transition-state theory on rev-vdW-DF2//r2SCAN+rVV10 (no better than guessing on published processes) gives the initial uptake of trimethylaluminium after the inhibitor acetic acid (100 Pa; a layer with a one-molecule gap in each cell wherever it stays) on bare ruthenium(0001) versus amorphous Al2O3, OH coverage 7.2 nm⁻² (precursor at 10 Pa) (remark: this method missed its lab check on sticking probabilities; first steps on ideal surfaces, not a film's selectivity; one patch of a glass that a learned potential made; the slab has a lower form; this approach missed its lab check on selectivity; uptake on Al2O3 is rough; uptake on Ru(0001) is rough) a log10[uptake rate on Ru(0001) / uptake rate on Al2O3] at 150 °C of -0.6, a log10[uptake rate on Ru(0001) / uptake rate on Al2O3] at 250 °C of -0.4 and a log10[uptake rate on Ru(0001) / uptake rate on Al2O3] at 350 °C of -0.2.